Mg2LaYZn4In2 (C222)
functional: DFT (r2SCAN)
mean distance from Y to its 16 nearest neighbours: 3.445 Å